DFT results

Within r²SCAN on HSE06 geometries, a P-for-Si substitution (P(Si)) in sinoite (Si2N2O) (charge -2, spin 1/2, about C1 symmetry, nucleus: Si with 1 O at 1.62 Å and 3 N at 1.71 to 1.72 Å, 2.73 Å from the atom with the most spin) (remark: this charge is never the stable one) is found to have a ∫(ρ↑ − ρ↓) dV over the atom's Voronoi cell of 0.009 electrons. OH_ads → H_ads + O_ads on NbSi2(10-12), Si-terminated was studied in harmonic transition-state theory on RPBE//rev-vdW-DF2, where its log10 k_f(200 °C) in s⁻¹ equals 4.5, its log10 k_f(300 °C) in s⁻¹ equals 6.0 and its log10 k_f(400 °C) in s⁻¹ equals 7.1. An In atom (with a share of the trapped electrons; neighbours O at 2.15, 2.23, 2.24, 2.36 and 2.36 Å; nearest metal In at 2.85 Å; 3.03 Å from the defect) at interstitial H (charge -1; as a hydroxyl; nearest metals In at 2.2 Å, In at 2.4 Å, In at 2.5 Å, In at 3.0 Å and In at 3.4 Å) in a-In2O3 was studied in r2SCAN (remark: a learned potential made the glass; it may ionize in a larger cell; metals trap two of the electrons, and in HSE06 such forms are almost never as stable as charge +1), where its increase in s-electron count within the atomic sphere relative to the same atom without the defect equals 0.05. XeF2 adsorbed on amorphous Al2O3 with 7.2 F per nm² (coverage 0.90 per nm², intact) was studied in r²SCAN+rVV10 (remark: one small patch, and a learned potential made the glass; the surface is metastable, as it has a lower form; at best metastable, as a reacted form is lower in r2SCAN+rVV10), where its shortest bond length between an F atom of the adsorbate and an Al atom of the surface equals 1.85 angstrom and its largest Δd(Xe-F) on adsorption equals 0.177 angstrom. Within r2SCAN, an O atom (bonded to 1 In, 1 Ga and 1 Zn; to 1 In, 1 Ga and 2 Zn without the defect; 2.65 Å from the defect) at interstitial H (charge -1; as H on metal; nearest metals Zn at 1.6 Å, Ga at 2.4 Å, Ga at 2.6 Å, Zn at 3.3 Å and Zn at 3.4 Å) in InGaZnO4 quenched into the amorphous state at 270 K ps⁻¹ (remark: such values missed their lab check; a learned potential made the glass; usually not the lowest form at this charge; includes a lasting rearrangement of the glass) is found to have a ¹⁷O NMR quadrupolar coupling parameter C_Q of 5.19 MHz and a quadrupolar asymmetry parameter η_Q of 0.40. Within r²SCAN + SOC + Boltzmann transport with a constant mean free path, Hf4NiP (P4/mcc) (r2SCAN structure) (remark: the same calculation in r2SCAN missed its lab check) is found to have an apparent carrier conc. n_Hall at 295 K (from magnitude of avg. R_H) of 2.48 ×10²² cm⁻³ and a μ_Hall/ℓ (T = 295 K, MFP ℓ in nm) of 1.31 cm²/Vs. Within scalar-relativistic r²SCAN, the isolated neutral Co–Cu diatomic system (lowest state found, E(AB) − E(A) − E(B)) (remark: not checked against measurements; r2SCAN's free Co atom has a configuration that isn't the lowest in CCSD(T)) is found to have an interaction energy at a separation of 0.9 Å of 130.7 eV, an interaction energy at a separation of 1 Å of 78.34 eV, an interaction energy at a separation of 1.1 Å of 47.14 eV, an interaction energy at a separation of 1.2 Å of 28.57 eV, an interaction energy at a separation of 1.3 Å of 17.40 eV and an interaction energy at a separation of 1.4 Å of 10.19 eV. Within r2SCAN, SnO2 (P42/mnm) with W on 4.17% of the Sn sites (1.1×10²¹ cm⁻³) (periodic array of neutral dopants, at the undoped r2SCAN lattice) (remark: not checked against measurements) is found to have a mean Δa/a_0 (free cell) of 0.120 %, a lattice strain parallel to c on releasing the cell constraint of 0.319 %, a basal-plane strain upon cell relaxation of 0.020 %, a linear lattice strain per unit dopant concentration of 1.04 Å3 and a computed change in E_g due only to the lattice strain from the dopants of -0.050 eV. Within transition-state theory on CCSD(T)//PBE0-D3(BJ), the gas-phase reaction BaCp2 + H2O → BaCp(OH) + CpH (remark: not checked against measurements; the saddle lies below the separated products; the barrier from the reactants' complex may be much higher) is found to have a log10 of the rate per molecule in s⁻¹ at a co-reactant partial pressure of 100 Pa and 200 °C of -0.7, a log10 of the rate per molecule in s⁻¹ at a co-reactant partial pressure of 100 Pa and 300 °C of -0.2 and a log10 of the rate per molecule in s⁻¹ at a co-reactant partial pressure of 100 Pa and 400 °C of 0.3. Within PBEsol ΔSCF on r²SCAN+rVV10 geometries, a C atom (in C2H6N; bonded to 3 H and N; one of 2 alike) of reacted Sn(NMe2)4 (split into C6H19N3Sn (with H from the slab, on Si) and C2H6N (on Si)) on Si(100)-(2×1) with one OH and one H coadsorbed on each dimer in a non-alternating arrangement along the row (adsorbed at an areal density of 0.85/nm²) (remark: not checked against measurements; other products may be lower) is found to have a C 1s binding energy shift with respect to C bound to 3 H and one N in gas-phase TDMASn of -1.10 eV. The F-vacancy pair (F(O)–Va(Ga)) in β-Ga2O3 (charge -1, spin 1/2, on the Ga site with 4 O at a mean 1.84 Å and the O site with 3 Ga at a mean 1.91 Å, about Cs symmetry, nucleus: Ga with 6 O at 1.91 to 2.09 Å, 1.97 Å from the atom with the most spin, mean of 2 alike) was studied in HSE06 (remark: the isotropic part lacks core polarization), where its smallest-magnitude principal value of the ⁶⁹Ga hyperfine tensor equals -84.6 MHz, its ⁶⁹Ga principal hyperfine coupling constant (second largest in magnitude) equals -85.3 MHz and its gallium-69 hyperfine parameter along the principal axis of strongest coupling equals -87.1 MHz. Within PBE0-D3(BJ), the gas-phase reaction Sc(SiMe3)3 → Sc(SiMe3)2 + SiMe3 (remark: not checked against measurements) is found to have a bond dissociation enthalpy at 298 K of 205.8 kJ mol⁻¹ and a molar reaction entropy Δ_rS_m at 298 K and 1 bar of 185 J/(mol K). Within RPBE, adsorbed C2H2 on bare Ir(111) (non-dissociative adsorption, θ = 0.98 nm⁻²) (remark: the same calculation in r2SCAN+rVV10 missed its lab check) is found to have an adsorbate binding energy E_b (more negative = stronger binding) of -2.23 eV. Within PBE0-D3(BJ), the gas-phase reaction AlH2(NiPr2) → AlH2(NHiPr) + propene (remark: not checked against measurements) is found to have a reaction enthalpy change, ΔH_rxn (298 K) of 68.5 kJ mol⁻¹ and a molar reaction entropy Δ_rS_m at 298 K and 1 bar of 190 J/(mol K). Within rev-vdW-DF2, Sn on Se's site in free-standing monolayer 2H-WSe2 (remark: a lower bound, as the guest's own compounds aren't counted; not checked against measurements) is found to have an E_f(q = 0), W-rich, μ_Sn = μ(α-Sn) of 2.13 eV and an E_f(q = 0), Se-rich, μ_Sn = μ(α-Sn) of 2.87 eV. the gas-phase dissociative ionization e⁻ + n-C3F7I → CF3CFCF2I⁺ (rearranged) + F + 2 e⁻ (parent molecule: heptafluoro-1-iodopropane) was studied in ωB97M-V//ωB97X-D3(BJ), where its thermochemical onset at 0 K equals 13.24 eV. The reaction N-H* + Hf(NO3)4 → N-Hf(NO3)3* + HNO3 at a full inhibitor layer of acetic acid (bound by AcOH + NH2* → C2H3O2* + NH3; 4.3 per nm²), less one molecule per cell, on amorphous Si3N4 with 4.3 NH2 and 4.3 NH per nm² (1.16 nm² cell, gas at 10 Pa) was studied in transition-state theory on r²SCAN+rVV10 (remark: not checked against measurements; its edge-sharing tetrahedra may be unusually reactive; one patch of a glass that a learned potential made; the slab has a lower form; with estimated vibrations), where its Arrhenius parameter E_a for the rate constant from the adsorbed state at 250 °C equals 1.31 eV, its log10 of the forward prefactor in s⁻¹ at 250 °C, with the adsorbed state as the initial state equals 13.1, its base-10 logarithm of the unimolecular rate constant from the adsorbed state in s⁻¹ at 250 °C equals 0.5, its lg(k_rev/s⁻¹), T = 250 °C equals 5.6, its activation energy from the local Arrhenius slope for gaseous product desorption at 250 °C equals 0.56 eV and its base-10 logarithm of the Arrhenius A factor for release of the gaseous product from the surface, in s⁻¹, at 250 °C equals 16.9. Within transition-state theory on optB88-vdW//r²SCAN+rVV10 (no better than guessing on published processes), the initial uptake of tricarbonyl(cycloheptatriene)molybdenum after the inhibitor butanal (100 Pa; a full layer wherever it stays) on clean Mo(110) vs. amorphous SiO2 with 4.1 OH/nm² (precursor pressure at the surface 10 Pa) (remark: r2SCAN+rVV10 missed its lab check on sticking probabilities; first steps on ideal surfaces, not a film's selectivity; one patch of a glass that a learned potential made; the limits are for a further step that takes 1 s or no time; the slab has a lower form; this approach missed its lab check on selectivity; uptake on Mo(110) may be too low; uptake on SiO2 may be too low) is found to have a lower bound on the uptake rate on Mo(110) relative to that on SiO2 at 150 °C, as log10 of -45.8, a lower bound on the uptake rate on Mo(110) relative to that on SiO2 at 250 °C, as log10 of -35.8, a lower bound on the uptake rate on Mo(110) relative to that on SiO2 at 350 °C, as log10 of -30.5, an orders of magnitude by which uptake on Mo(110) is faster than on SiO2 at 150 °C, upper limit of -42.1, an orders of magnitude by which uptake on Mo(110) is faster than on SiO2 at 250 °C, upper limit of -32.2 and an orders of magnitude by which uptake on Mo(110) is faster than on SiO2 at 350 °C, upper limit of -25.4. Substitutional Tc on the Hf site in baddeleyite-type hafnium oxide (M$_{tot}$ = 1 μ_B at q = -4, M$_{tot}$ = 0 μ_B at q = -5) was studied in r2SCAN (remark: one charge is never the lowest (negative U); an unsure charge correction; the host also self-traps holes; such values missed their lab check), where its emission linewidth at 0 K for hole capture by the -5 charge state equals 0.46 eV. Within LC-ωPBE-D3(BJ)/SMD//B3LYP-D4, the aqueous cleavage of the B-O bond of [B(OH)F2-OSiH3]⁻ (a cluster model of borosilicate glass) by H3PO4 (3 extra explicit H2O, [etchant] = 1 M, dissociative mechanism) (remark: this method missed its lab check; rough, as its top isn't a saddle) is found to have a ΔG‡(25 °C, largest rise from reactants or any earlier minimum) of 66.4 kJ mol⁻¹ and a log10 of the Eyring rate constant per bond (s⁻¹) at 25 °C and 1 M etchant of 1.2. Within r²SCAN+rVV10//rev-vdW-DF2, CH3CHCHC adsorbed on Al/Sc-terminated Al3Sc(111) (remark: the same calculation in rev-vdW-DF2 missed its lab check) is found to have a formation energy with CH4(g) and H2(g) as reference states of 4.42 eV. one added water molecule (whole or as two hydroxyls) in amorphous In-Ga oxide (In:Ga = 3:1) (at a site beside a void where it rests at charge 0 as two hydroxyls, with O bonded to Ga at 1.95 Å, In at 2.14 Å, In at 2.30 Å, and O bonded to Ga at 1.88 Å, In at 2.24 Å) was studied in HSE06 (relaxed in HSE06) (remark: a learned potential made the glass; not checked against measurements, and a related check on crystals missed; one site in one model; includes a lasting rearrangement of the glass), where its relative energy of the two-OH form (intact molecule taken as zero) equals -0.85 eV. Within r2SCAN, antimony-doped ZrO2 in the polar Pca2_1 phase, Sb on 12.5% of cation sites with compensating V_O on 3.12% of O sites (no applied stress, one SQS realization with cell contents Zr28Sb4O62) (remark: not checked against measurements) is found to have a ⟨ε_∞⟩ of 5.19. gaseous InEt2Cl (name: chlorodiethylindium) was studied in PBE0-D3(BJ)//ωB97X-D3(BJ) (remark: not checked against measurements), where its IE_v equals 8.84 eV, its adiabatic IE equals 8.14 eV, its adiabatic electron affinity equals 0.85 eV and its vertical photodetachment energy of the anion equals 1.72 eV. A C atom (bonded to 3 H and C; C-C 1.49 Å) of gaseous acetylacetone (enol) (Hacac) (single molecule in vacuum) was studied in r²SCAN+rVV10, where its bond distance R(C–H) equals 1.09 angstrom. The reaction H* + H* → H2(g) (recombinative desorption) at two neighbouring top atoms (Ga-H and Ga-H) on H-covered GaN(0001), with one In atom in the nearest like top site that isn't bonded to the site (three-quarters of the surface atoms H-terminated, A = 1.05 nm² per cell) was studied in rev-vdW-DF2//r²SCAN+rVV10 (remark: r2SCAN+rVV10 missed its lab check on barriers), where its activation energy barrier (E_a) equals 2.40 eV. Within PBEsol ΔSCF on r²SCAN+rVV10 geometries, a Si atom (in C2H6ClSi; bonded to 2 C and Cl, and to N of the surface) of reacted SiMe3Cl (split into C2H6ClSi (on Ga and N) and CH3 (on Ga)) on bare GaN(10-10) surface (adsorbed at an areal density of 1.01/nm²) (remark: not checked against measurements; other products may be lower) is found to have a Si 2p3/2 binding energy shift relative to Si bonded to 3 C and one Cl in gas-phase SiMe3Cl of -0.21 eV. Interstitial Cu in Ta3N5 (Cmcm) was studied in r²SCAN with HSE06 band edges (remark: a lower state may be missing; less sure for a partly filled d or f shell), where its charge-state transition level (+2/+3) referenced to the VBM equals 0.33 eV, its charge-state transition level (+2/+3) under the CBM equals 1.94 eV, its charge-state transition level (+1/+2) referenced to the VBM equals 0.57 eV and its charge-state transition level (+1/+2) under the CBM equals 1.70 eV. Within optB88-vdW//r²SCAN+rVV10, the reaction O-H* + MoOCl4 → O-MoCl4(OH)* on a-MoO3 surface (4.1 OH nm⁻²) representing the native oxide of molybdenum (1.46 nm² surface unit cell) (remark: r2SCAN+rVV10 missed its lab check on barriers; from a constrained structure, not a true saddle; one patch of a glass that a learned potential made) is found to have an E_a from the adsorbed state of 1.18 eV and an apparent activation energy relative to the separated reactants of 0.20 eV. Within PBE0-D3(BJ), the gas-phase reaction Zn(dmap)2 + H2O → Zn(OH)(dmap) + Hdmap (dmap: 1-dimethylamino-2-propoxo) (remark: not checked against measurements) is found to have a reaction enthalpy change, ΔH_rxn (298 K) of 46.0 kJ mol⁻¹ and a molar reaction entropy Δ_rS_m at 298 K and 1 bar of 61 J/(mol K). A C atom (in C2H5Ga; bonded to 3 H and C) of reacted GaEt3 (split into C2H5Ga (on Al and Ru) and 2 × C2H5 (on Ru)) on bare RuAl(110) surface (adsorbed at an areal density of 1.00/nm²) was studied in r²SCAN ΔSCF on r²SCAN+rVV10 geometries (remark: not checked against measurements; other products may be lower; the hole is probably overscreened in this small cell; a charge-transfer final state, so the main line may lie higher), where its C 1s core-level shift vs. C bonded to 3 H and C in gaseous TEGa (adsorbate-free surface work function added) equals -0.54 eV and its final-state (screening) part of the C 1s shift (relative to C bonded to 3 H and C in gaseous GaEt3, after adding the adsorbate-free surface's work function) equals -1.65 eV. the aqueous cleavage of the Si-O bond of Si(OSiH3)2(SiH3)-OSiH3 (a cluster model of silicon's native oxide) by HF with H3O⁺ (with 3 extra water molecules treated explicitly, 1 mol L⁻¹ preassembled etchant, via an associative pathway) was studied in ωB97M-V/SMD//B3LYP-D4 (remark: this method missed its lab check), where its ΔG‡ component at 25 °C from the electronic energy in vacuum equals -7.3 kJ mol⁻¹, its continuum solvation contribution to the Gibbs energy of activation at 25 °C equals 0.7 kJ mol⁻¹, its vibrational zero-point term in the activation Gibbs energy at T = 25 °C equals 8.3 kJ mol⁻¹, its thermal enthalpy contribution to the Gibbs free energy of activation at 25 °C equals -1.2 kJ mol⁻¹ and its −TΔS contribution to ΔG‡ at 25 °C equals 62.3 kJ mol⁻¹.